[PBE+D3(BJ)] TaHf₂S₅Se in P3m1, trigonal, +2% strain applied along the [11̄00] axis: lattice parameter a = 3.576 Å, unit-cell edge length c = 17.40 Å, theoretical density = 6.778 g/cc, average distance from each atom to its closest neighbor = 2.527 Å, shortest bond length from Ta to its first coordination sphere = 2.494 Å, longest Ta–X distance (X = first-shell neighbor) = 2.633 Å
[DFT-PBE] HfZr3O8 in I-42m, +1.6% biaxial strain in the (110) plane, other dimensions held: ΔE vs. the undeformed cell = 5.291 meV per atom, mean in-plane stress σ∥ (positive = tensile) = 4.329 GPa
[LDA+U] TaSbO₅ in I4mm, tetragonal: softest optical mode frequency at q = 0 (negative if unstable) = -167.2 cm⁻¹
[DFT-PBEsol] PbGe₅ in C2/m, monoclinic, -1.5% strain applied along the [100] axis: density of electronic states g(E) within roughly 0.4 eV on either side of the Fermi level = 0.210 states/eV per atom, axial stress under uniaxial loading (tensile positive) = -1.205 GPa
[DFT-r2SCAN] ordered GaP₀.₇₅As₀.₂₅ in Amm2, orthorhombic, at p = 3 GPa: average volume per atom = 20.2 Å^3/atom
[DFT-PBE] ordered W₀.₁₂₅Mo₀.₈₇₅N in Cm, monoclinic, (010) biaxial strain, ε∥ = +3%, ε⊥ = 0: density of electronic states g(E) within roughly 0.4 eV on either side of the Fermi level = 0.448 states/eV per atom, ΔE vs. the undeformed cell = 44.23 meV per atom, mean in-plane stress σ∥ (positive = tensile) = 21.73 GPa
[DFT-PBE] spinel Fe₂CoO₄ in Fd3̄m, cubic: density of electronic states g(E) within roughly 0.4 eV on either side of the Fermi level = 0.825 states/eV per atom, degree of spin polarisation around EF = -13.46 %, largest atomic spin magnetic moment = 3.419 μ_B
[DFT (LDA)] delta-TiH₂ (remark: without LO-TO splitting): highest optical phonon frequency at Γ = 1344 cm⁻¹
[CHGNet 0.3.0 (machine-learned potential)] MoV₄Ti in F4̄3m, cubic: average volume per atom = 14.4 Å^3/atom
[vdW-DF-cx] SbVS₄ in P6̄m2, hexagonal, (101̄0)-layered antiferromagnetic order (remark: doubtful: it includes the strain energy of another functional's geometry): energy relative to the solution obtained from ferromagnetic initial spins = 26.39 meV per V atom
[DFT-PBEsol] Sr₂BaSb₂ in Cmc2₁, orthorhombic (remark: doubtful: the gap is so narrow that the bands may be inverted): effective mass of electrons = 0.28 m0
[DFT-PBEsol] HfGe5N8 in I-4 (remark: doubtful): hole effective mass (harmonic mean over directions) = 0.998 m0